DFT results

With DFT (r2SCAN), we obtain for NaLa3Tl4 in Im-3m a magnetic moment per atom of 0.1 μ_B/atom.